First-principles data

1. Sn3Ge4 (P1, triclinic), In(Sn) (site 2 of 6), on 1 of 12 sublattice sites: HSE06 mean density of states in a window of roughly ±0.4 eV centred on E_F 0.104 states/eV per atom
2. CoRh2Hf3 (P4/mmm, tetragonal), Ir(Rh), doped with 12.5% iridium: PBEsol (remark: doubtful: the cells may be in different spin or electronic states, so their differences needn't come from the stated change) unit cell dimension a 3.169 Å, lattice constant c 9.741 Å, ⟨d_NN⟩ (dopant site, 14-fold coordination) 2.971 Å, ΔV_atom/V_atom 0.371 %
3. Pd3Se4 (C2/m, monoclinic): PET-OMAD-S (machine-learned potential) Voigt–Reuss–Hill shear modulus 22.25 GPa, Young's modulus E in the Hill approximation 61.59 GPa, Poisson's ratio from the Hill-averaged bulk and shear moduli 0.384, polycrystalline P-wave velocity 3.846 km s⁻¹, aggregate shear-wave velocity V_S 1.667 km s⁻¹, θ_D from the mean sound velocity 210.7 K
4. Pd5S2 (P-1, triclinic), Mn(Pd) (10-fold site), on 1 of 20 sublattice sites: r²SCAN (remark: doubtful: the average over energy may be far from the value at the Fermi level itself, and can even change the other way) mean density of states in a window of roughly ±0.4 eV centred on E_F 0.526 states/eV per atom
5. LaAgO2 (R-3m, rhombohedral): HSE06 atomic volume 19.4 Å^3/atom
6. Au2NiMg4 (R-3m, rhombohedral): r²SCAN+rVV10 formation energy -0.39 eV per atom
7. La5BaSb6 (010) surface (C2/m, monoclinic), slab thickness = 13.9 Å: BLYP E_vac − E_F 3.29 eV
8. AgTi4C3 (P6_3/mmc, hexagonal): LDA (VWN) mean density of states in a window of roughly ±0.4 eV centred on E_F 0.482 states/eV per atom
9. Pd2AsSe (001) surface (P2_1/c, monoclinic), slab thickness = 11.4 Å: TM (remark: doubtful: it includes the strain energy of another functional's geometry) E_surf 1.02 J/m^2
10. ScInN2 (P3m1), (11-20) surface, 3.6 Å film: HSE06 theoretical electronic band gap 2.36 eV
11. Ga6LaCa2 (P-31m, trigonal), V(Ca)^{×}, 54 atoms/cell: PBEsol (remark: doubtful: the cells may differ in a second way, such as a distortion that only some of them made, so their differences needn't come from the stated change) mean density of states in a window of roughly ±0.4 eV centred on E_F 0.511 states/eV per atom
12. PbSn3Ru2 (Fmm2, orthorhombic): PBEsol formation energy -0.07 eV per atom
13. KLi6TaO6 (R-3m), neutral Ta vacancy, 56-atom cell: r²SCAN+D3(BJ) total magnetization of the cell 5 μ_B, largest local magnetic moment (spin contribution) 0.688 μ_B
14. NiCo3La2Si4 (P-4m2, tetragonal): r²SCAN unit cell dimension a 4.063 Å, lattice constant c 9.841 Å
15. Ni3Pt2Co2 (I4/mmm, tetragonal): PBEsol mean density of states in a window of roughly ±0.2 eV centred on E_F 1.353 states/eV per atom, spin polarization near E_F -58.88 %, Voigt–Reuss–Hill shear modulus 97.21 GPa, Young's modulus E in the Hill approximation 257.5 GPa, second-order elastic constant C11 415.6 GPa, second-order elastic constant C12 137.1 GPa
16. RuMgO4 (001) surface (P2/c, monoclinic), slab thickness = 7.6 Å: HSE06 E_vac − E_VBM 6.94 eV